Calculated properties

formula & space group & system & method & result \\
\hline
strontium lutetium oxide (SrLu$_{2}$O$_{4}$) & #62 & calculated at 300 K & r2SCAN & median speed (heat carriers along the best direction) 2.0 km/s; median lifetime (heat carriers along the best direction) 6.9 ps \\
trizinc diborate (Zn$_{3}$(BO$_{3}$)$_{2}$) & #2 & - & r2SCAN & static dielectric constant 7.0 \\